Crystal, System, Functional, Remark, Lower limit of log10 of the uptake rate on Ru(0001) over that on chlorinated Si3N4 (350 °C), Upper limit of log10 of the uptake rate on Ru(0001) over that on chlorinated Si3N4 (350 °C)
bare Ru(0001) versus β-Si3N4(0001) with 6.0 Cl and 6.0 NH per nm², "initial uptake of RuO4 with no inhibitor, precursor at 10 Pa", transition-state theory on rev-vdW-DF2//r2SCAN+rVV10 (no better than guessing on published processes), "this method missed its lab check on sticking probabilities; first steps on ideal surfaces, not a film's selectivity; the limits are for a further step that takes 1 s or no time; this approach missed its lab check on selectivity; uptake on Ru(0001) may be too high; uptake on chlorinated Si3N4 may be too low", 16.4, 18.6